Calculations on Te replacing O in baddeleyite-type HfO₂ (on O bonded to 4 Hf at 2.20 Å on average, magnetization 0 μB per cell at charge +6 and 1 μB per cell at charge +5) with HISS (remark: it has rearranged away from the named sites; one charge is never the lowest (negative U); an unsure charge correction; the host also self-traps holes; such values missed their lab check) yield a vertical photoionization energy for hole emission from charge state +6 of 4.21 eV.